Simulation summary

monoclinic FeNi2Te4 (#12), (100)-plane biaxial strain: -0.5%; PBEsol; cell volume per atom: 19.1 Å3/atom
Cs2TlCl5 (I4mm); PBEsol (remark: without LO-TO splitting); highest optical phonon frequency at Γ: 274 cm^-1